Calculated properties

## Al2CaC2 (P2/m, no. 10), (1 1 0) surface, film thickness 10.0 Å
r²SCAN+D3(BJ) results
mean density of states in a window of roughly ±0.2 eV centred on EF: 0.196 states/eV per atom

## NbGeCSi (P3m1, no. 156), (11-20) surface, film thickness 3.7 Å
GGA-PBE results
remark: doubtful
mean density of states in a window of roughly ±0.2 eV centred on EF: 0.655 states/eV per atom

## NiNbSi (F-43m, no. 216), (1 1 0) surface, film thickness 10.0 Å
GGA-PBEsol results
remark: doubtful
mean density of states in a window of roughly ±0.2 eV centred on EF: 0.437 states/eV per atom

## Ti2CN (R-3m, no. 166), (10-10) surface, film thickness 4.3 Å
GGA-PBE results
mean density of states in a window of roughly ±0.2 eV centred on EF: 0.550 states/eV per atom

## protactinium diantimonide (P4/nmm, no. 129)
r²SCAN results
mean density of states in a window of roughly ±0.2 eV centred on EF: 0.979 states/eV per atom

## ordered MoS0.75Te1.25 (Pm, no. 6), two-dimensional (2D) nanosheet, 2 layers thick
PBE+D3(BJ) results
mean density of states in a window of roughly ±0.2 eV centred on EF: 0.349 states/eV per atom

## Nb2WMo2 (C2/m)
revPBE results
mean density of states in a window of roughly ±0.2 eV centred on EF: 0.527 states/eV per atom

## NbTa2C3 (I4/mmm, no. 139), (0 0 1) surface, film thickness 13.4 Å
PW91 results
mean density of states in a window of roughly ±0.2 eV centred on EF: 0.290 states/eV per atom

## AlCrMo (I4mm, no. 107), (1 1 0) surface, film thickness 6.5 Å
GGA-PBE results
remark: doubtful
mean density of states in a window of roughly ±0.2 eV centred on EF: 0.801 states/eV per atom

## Bi3Se4 (R-3m), sheet, 1 layer
LDA results
mean density of states in a window of roughly ±0.2 eV centred on EF: 0.330 states/eV per atom

## PtCo, (001)-cut slab, film thickness ca. 9 Å, Miller–Bravais indices {10-10} in the underlying hexagonal lattice
GGA-PBE results
mean density of states in a window of roughly ±0.2 eV centred on EF: 1.255 states/eV per atom
electron spin polarization in an energy window around EF: -66.62 %
maximum site-projected spin moment: 1.963 μB

## PtGe4 (P4/nbm, no. 125)
r²SCAN results
mean density of states in a window of roughly ±0.2 eV centred on EF: 0.367 states/eV per atom

## CrCo2Si (Fm-3m, no. 225), (1 1 0) surface, film thickness 8.0 Å
GGA-PBE results
mean density of states in a window of roughly ±0.2 eV centred on EF: 0.969 states/eV per atom
electron spin polarization in an energy window around EF: 60.66 %
maximum site-projected spin moment: 2.519 μB

## Al2Cu2Pt, (001)-cut slab, approximately 13 Å in thickness, {110}-oriented with respect to the parent tetragonal axes
PBE+rVV10L results
mean density of states in a window of roughly ±0.2 eV centred on EF: 0.295 states/eV per atom

## MnP-type iridium monosilicide
GGA-PBEsol results
mean density of states in a window of roughly ±0.2 eV centred on EF: 0.401 states/eV per atom

## PtNi (R-3m, no. 166), (11-20) surface, film thickness 5.4 Å
GGA-PBEsol results
mean density of states in a window of roughly ±0.2 eV centred on EF: 1.829 states/eV per atom
electron spin polarization in an energy window around EF: -68.23 %
maximum site-projected spin moment: 0.904 μB

## β-tin, (0 0 1) surface, film thickness 4.0 Å
r²SCAN+rVV10 results
remark: doubtful
mean density of states in a window of roughly ±0.2 eV centred on EF: 0.592 states/eV per atom

## hexagonal close-packed sodium, (0001) surface, film thickness 6.2 Å
PBEsol+D3(BJ) results
mean density of states in a window of roughly ±0.2 eV centred on EF: 0.461 states/eV per atom

## Fe2LaGe2 (I4/mmm, no. 139), (1 0 0) surface, film thickness 10.2 Å
GGA-PBEsol results
remark: doubtful
mean density of states in a window of roughly ±0.2 eV centred on EF: 1.492 states/eV per atom

## LiRh2As (Fm-3m), (110) surface, 10.3 Å film
r²SCAN+rVV10 results
mean density of states in a window of roughly ±0.2 eV centred on EF: 0.423 states/eV per atom

## nickel chromate (C2/m, no. 12), two-dimensional (2D) nanosheet, 2 layers thick
LDA results
mean density of states in a window of roughly ±0.2 eV centred on EF: 0.561 states/eV per atom
electron spin polarization in an energy window around EF: 61.84 %
maximum site-projected spin moment: 1.482 μB

## Si3C (R3m, no. 160), (11-20) surface, film thickness 6.6 Å
LDA results
mean density of states in a window of roughly ±0.2 eV centred on EF: 0.340 states/eV per atom

## SnTiS4 (C2/m, no. 12), two-dimensional (2D) nanosheet, layer count 1
GGA-PBE results
mean density of states in a window of roughly ±0.2 eV centred on EF: 0.134 states/eV per atom

## In8CuAu (C222, no. 21)
LDA results
remark: doubtful
mean density of states in a window of roughly ±0.2 eV centred on EF: 0.363 states/eV per atom